Computed values

formula  space group  case  method  remark  result
pyrite-type PtP2  Pa-3  self-trapped electron  r2SCAN  no self-trapped carrier was found  E$_{trap}$ 0.00 eV
Ag2Ti4O9  C2/m  self-trapped hole  r2SCAN  -  E$_{trap}$ 0.45 eV; level energy relative to the VBM (E − E$_{VBM}$) 1.10 eV; distortion energy E$_{dist}$ 0.65 eV; hopping energy barrier E$_{hop}$ 0.12 eV
Rb2Ag4S3  C2/m  self-trapped electron  r2SCAN  no self-trapped carrier was found  E$_{trap}$ 0.00 eV
RbZn(HSeO3)2Cl  P2/c  self-trapped hole  r2SCAN  -  E$_{trap}$ 0.80 eV; level energy relative to the VBM (E − E$_{VBM}$) 2.42 eV; distortion energy E$_{dist}$ 1.62 eV; hopping energy barrier E$_{hop}$ 0.35 eV
B-niobium(V) oxide  C2/c, #15  self-trapped electron  r2SCAN  -  E$_{trap}$ 0.05 eV; level depth from the CBM (E$_{CBM}$ − E) 0.67 eV; distortion energy E$_{dist}$ 0.62 eV
2H-YCuO$_2$  P6$_3$/mmc, #194  self-trapped hole  r2SCAN  -  E$_{trap}$ 0.19 eV; level energy relative to the VBM (E − E$_{VBM}$) 0.70 eV; distortion energy E$_{dist}$ 0.51 eV
SrGa2Si2O8  P21/c  self-trapped electron  r2SCAN  -  E$_{trap}$ 0.01 eV; level depth from the CBM (E$_{CBM}$ − E) 2.22 eV; distortion energy E$_{dist}$ 2.21 eV
Sr2ZnSi2O7  P-421m  self-trapped electron  r2SCAN  no self-trapped carrier was found  E$_{trap}$ 0.00 eV
MoSeS (molybdenum sulfide selenide)  P-6m2, #187  self-trapped hole  r²SCAN+rVV10  no self-trapped carrier was found  E$_{trap}$ 0.00 eV
BaHfF6  Cmme  self-trapped electron  r2SCAN  -  E$_{trap}$ 1.53 eV; level depth from the CBM (E$_{CBM}$ − E) 3.22 eV; distortion energy E$_{dist}$ 1.69 eV; hopping energy barrier E$_{hop}$ 0.46 eV
β-silicon nitride  -  self-trapped hole  r2SCAN  -  E$_{trap}$ 0.16 eV; level energy relative to the VBM (E − E$_{VBM}$) 0.87 eV; distortion energy E$_{dist}$ 0.71 eV
SrAgAsO$_4$  Cmcm, #63  self-trapped electron  r2SCAN  no self-trapped carrier was found  E$_{trap}$ 0.00 eV
Mg2TeSe  P3m1  self-trapped electron  r²SCAN+rVV10  no self-trapped carrier was found  E$_{trap}$ 0.00 eV
SiSe$_2$ (silicon diselenide)  P2$_1$/c, #14  self-trapped electron  r²SCAN+rVV10  -  E$_{trap}$ 0.03 eV; level depth from the CBM (E$_{CBM}$ − E) 0.84 eV; distortion energy E$_{dist}$ 0.81 eV; hopping energy barrier E$_{hop}$ 0.03 eV
layered perovskite BaLa$_2$In$_2$O$_7$  -  self-trapped electron  r2SCAN  no self-trapped carrier was found  E$_{trap}$ 0.00 eV
BaAgScSe$_3$  P2$_1$/m, #11  self-trapped hole  r²SCAN+rVV10  no self-trapped carrier was found  E$_{trap}$ 0.00 eV